Calculated properties

cobalt pyrovanadate in C2/c, No. 15 / HSE12s / directionally averaged hole effective mass (harmonic mean) 2.663 m0 / maximum local spin moment 2.662 Bohr magnetons